First-principles data

gaseous AsH2(SH)⁺, doublet, cation of: (sulfanyl)arsine / ωB97X-D3(BJ) / Hirshfeld charge on As 0.48 e / partial charge (Hirshfeld) per terminal H on the central As 0.09 e / Hirshfeld partial charge of the hydrosulfido ligand 0.35 e / Hirshfeld spin population on the As atom 0.51 / Hirshfeld spin population ρ_spin of each single-atom H substituent on the central As 0.04 / Hirshfeld spin population on the sulfanyl ligand 0.39
gaseous AsF5⁺, doublet, in loosely held pieces, cation of: arsenic pentafluoride / ωB97X-D3(BJ) / Hirshfeld charge on As 0.99 e / least positive Hirshfeld partial charge among the fluorine atoms -0.02 e / highest net charge on an individual fluorine atom from Hirshfeld population analysis 0.08 e / Hirshfeld spin population on the As atom 0.00 / lowest spin population on an individual fluorine atom from Hirshfeld analysis 0.00 / maximum Hirshfeld spin population on a single F atom 1
gaseous AsEt⁺, doublet, cation of: ethylarsenic / ωB97X-D3(BJ) / Hirshfeld charge on As 0.74 e / sum of Hirshfeld atomic charges over the CH2CH3 ligand 0.26 e / Hirshfeld spin population on the As atom 0.90 / Hirshfeld spin on the Et ligand 0.10
gaseous AsH(OH)⁺, singlet, cation of: hydrido(hydroxo)arsenic / ωB97X-D3(BJ) / Hirshfeld charge on As 0.83 e / partial charge (Hirshfeld) of the lone H on central As 0.06 e / hydroxo ligand Hirshfeld charge q(OH) 0.11 e
gaseous AsH2(OEt), name: ethoxyarsine / ωB97X-D3(BJ) / Hirshfeld charge on As 0.22 e / partial charge (Hirshfeld) per terminal H on the central As -0.03 e / Hirshfeld group charge q(OEt) -0.17 e
gaseous AsCl2(NCO)⁻, doublet, anion of: dichloro(isocyanato)arsine / ωB97X-D3(BJ) / Hirshfeld charge on As 0.22 e / least positive Hirshfeld partial charge among the chlorine atoms -0.45 e / highest net charge on an individual chlorine atom from Hirshfeld population analysis -0.43 e / Hirshfeld charge on the isocyanato ligand -0.34 e / Hirshfeld spin population on the As atom 0.78 / lowest spin population on an individual chlorine atom from Hirshfeld analysis 0.05
gaseous AsS2, name: arsenic disulfide / ωB97X-D3(BJ) / Hirshfeld charge on As 0.30 e / Hirshfeld partial charge on each sulfur atom -0.15 e / Hirshfeld spin population on the As atom 0.34 / integrated spin density on each S atom (Hirshfeld partitioning) 0.33
gaseous AsI⁺, doublet, cation of: arsenic monoiodide / ωB97X-D3(BJ) / Hirshfeld charge on As 0.59 e / Hirshfeld charge on I 0.41 e / Hirshfeld spin population on the As atom 0.84 / Hirshfeld spin population on the I atom 0.16
gaseous AsMe2(NHMe)⁺, doublet, cation of: dimethyl(methylamino)arsine / ωB97X-D3(BJ) / Hirshfeld charge on As 0.49 e / Hirshfeld charge per methyl ligand 0.13 e / Hirshfeld charge on the methylamido ligand 0.24 e / Hirshfeld spin population on the As atom 0.46 / spin population (Hirshfeld) of each Me ligand 0.09 / Hirshfeld spin population on the methylamido ligand 0.37
gaseous AsHMe, name: hydrido(methyl)arsenic / ωB97X-D3(BJ) / Hirshfeld charge on As 0.08 e / partial charge (Hirshfeld) of the lone H on central As -0.03 e / Hirshfeld fragment charge of the CH3 ligand -0.05 e / Hirshfeld spin population on the As atom 0.90 / Hirshfeld spin on the terminal H bound directly to the central As 0.03 / spin population on the CH₃ ligand from Hirshfeld analysis 0.08
gaseous AsHF2⁺, doublet, cation of: difluoroarsine / ωB97X-D3(BJ) / Hirshfeld charge on As 0.93 e / Hirshfeld charge on H 0.16 e / Hirshfeld partial charge on each fluorine atom -0.04 e / Hirshfeld spin population on the As atom 0.63 / Hirshfeld spin population on the H atom 0.16 / integrated spin density on each F atom (Hirshfeld partitioning) 0.10
gaseous As(NMe2)2⁺, singlet, cation of: bis(dimethylamido)arsenic / ωB97X-D3(BJ) / Hirshfeld charge on As 0.53 e / sum of Hirshfeld atomic charges within each NMe2 ligand 0.23 e
gaseous As(OMe)3⁻, doublet, anion of: trimethoxyarsine / ωB97X-D3(BJ) (remark: the ion is at best metastable) / Hirshfeld charge on As 0.16 e / least positive Hirshfeld partial charge on a methoxide ligand -0.46 e / most positive Hirshfeld partial charge on a single methoxide ligand -0.28 e / Hirshfeld spin population on the As atom 0.73 / spin population per OMe ligand (Hirshfeld) 0.09
gaseous AsI3⁺, doublet, cation of: arsenic triiodide / ωB97X-D3(BJ) / Hirshfeld charge on As 0.30 e / Hirshfeld partial charge on each iodine atom 0.23 e / Hirshfeld spin population on the As atom 0.38 / integrated spin density on each I atom (Hirshfeld partitioning) 0.20
gaseous AsN⁻, doublet, anion of: arsenic mononitride / ωB97X-D3(BJ) / Hirshfeld charge on As -0.44 e / Hirshfeld charge on N -0.56 e / Hirshfeld spin population on the As atom 0.47 / Hirshfeld spin population on the N atom 0.53
gaseous AsCl2Br⁺, doublet, cation of: bromodichloroarsine / ωB97X-D3(BJ) / Hirshfeld charge on As 0.54 e / Hirshfeld partial charge on each chlorine atom 0.12 e / Hirshfeld charge on Br 0.21 e / Hirshfeld spin population on the As atom 0.45 / integrated spin density on each Cl atom (Hirshfeld partitioning) 0.16 / Hirshfeld spin population on the Br atom 0.23
gaseous AsHF2⁻, doublet, anion of: difluoroarsine / ωB97X-D3(BJ) / Hirshfeld charge on As -0.07 e / Hirshfeld charge on H -0.07 e / Hirshfeld partial charge on each fluorine atom -0.43 e / Hirshfeld spin population on the As atom 0.85 / Hirshfeld spin population on the H atom 0.03 / integrated spin density on each F atom (Hirshfeld partitioning) 0.06
gaseous AsFBr⁻, singlet, anion of: bromofluoroarsenic / ωB97X-D3(BJ) (remark: a ground state's spin is unsure) / Hirshfeld charge on As -0.32 e / Hirshfeld charge on F -0.31 e / Hirshfeld charge on Br -0.37 e
gaseous AsH2(OtBu)⁺, doublet, cation of: (tert-butoxy)arsine / ωB97X-D3(BJ) (remark: the ion is at best metastable) / Hirshfeld charge on As 0.59 e / partial charge (Hirshfeld) per terminal H on the central As 0.09 e / sum of Hirshfeld atomic charges over the tert-butoxido ligand 0.25 e / Hirshfeld spin population on the As atom 0.56 / Hirshfeld spin population ρ_spin of each single-atom H substituent on the central As 0.06 / Hirshfeld spin population on the tert-butoxide ligand 0.31
gaseous AsHBr2⁻, doublet, anion of: dibromoarsine / ωB97X-D3(BJ) / Hirshfeld charge on As 0.01 e / Hirshfeld charge on H -0.04 e / Hirshfeld partial charge on each bromine atom -0.49 e / Hirshfeld spin population on the As atom 0.84 / Hirshfeld spin population on the H atom 0.02 / integrated spin density on each Br atom (Hirshfeld partitioning) 0.07
gaseous AsOBr3⁺, doublet, cation of: tribromooxoarsenic / ωB97X-D3(BJ) / Hirshfeld charge on As 0.49 e / Hirshfeld charge on O -0.05 e / least positive Hirshfeld partial charge among the bromine atoms 0.18 e / highest net charge on an individual bromine atom from Hirshfeld population analysis 0.20 e / Hirshfeld spin population on the As atom 0.03 / Hirshfeld spin population on the O atom 0.89
gaseous AsH2(OEt)⁺, doublet, cation of: ethoxyarsine / ωB97X-D3(BJ) / Hirshfeld charge on As 0.62 e / partial charge (Hirshfeld) per terminal H on the central As 0.08 e / Hirshfeld group charge q(OEt) 0.20 e / Hirshfeld spin population on the As atom 0.57 / Hirshfeld spin population ρ_spin of each single-atom H substituent on the central As 0.07 / Hirshfeld spin population of the ethoxide ligand 0.30
gaseous As(OH)2⁻, singlet, anion of: dihydroxoarsenic / ωB97X-D3(BJ) / Hirshfeld charge on As -0.40 e / Hirshfeld (stockholder) charge on each hydroxo group -0.30 e
gaseous AsOCl⁺, doublet, cation of: chlorooxoarsenic / ωB97X-D3(BJ) / Hirshfeld charge on As 0.83 e / Hirshfeld charge on O 0.00 e / Hirshfeld charge on Cl 0.17 e / Hirshfeld spin population on the As atom 0.02 / Hirshfeld spin population on the O atom 0.88 / Hirshfeld spin population on the Cl atom 0.10